Computed values

crystal; space group; method; remark; result
cubic perovskite KVF3; -; RS-DDH; not the ground state; "calculated largest energy gap near the Fermi level 5.276 eV; calculated gap between the highest occupied and lowest unoccupied levels 5.276 eV; highest spin moment of any atom 2.442 μ_B"
HfGeO4; I41/a; WC; -; "calculated largest energy gap near the Fermi level 4.180 eV; calculated gap between the highest occupied and lowest unoccupied levels 4.180 eV"